Computed values

Task: estimate the r2SCAN result for rhombohedral potassium cadmium zinc phosphide (KCd₂Zn₂P₃) (#166).
Answer: net magnetic moment 0.0 μB/atom

Q: What does r2SCAN give for cubic sodium lanthanum osmium hydride (NaLaOsH₆) (#216)?
A: The net magnetic moment is 0.0 μB/atom.

Task: estimate the r2SCAN result for rorisite (calcium chloride fluoride).
Answer: net magnetic moment 0.0 μB/atom

Q: What does PBEsol give for rhombohedral scandium hafnium nitride (ScHf₄N₅) (#166)?
A: The net magnetic moment is 0.0 μB/atom.

Q: What does r2SCAN give for SrYNi (Cmcm)?
A: The net magnetic moment is 0.0 μB/atom.

Task: estimate the r2SCAN result for tetragonal strontium rhodium tin antimonide (Sr₂Rh₄SnSb₃) (#115) (remark: the magnetic order is undecided).
Answer: net magnetic moment 0.1 μB/atom

Q: What does r²SCAN+D4 give for monoclinic Al₂O₁₁Te₄ (#14)?
A: The net magnetic moment is 0.0 μB/atom.

Task: estimate the vdW-DF-cx result for orthorhombic niobium palladium telluride (NbPdTe₅) (#63).
Answer: net magnetic moment 0.0 μB/atom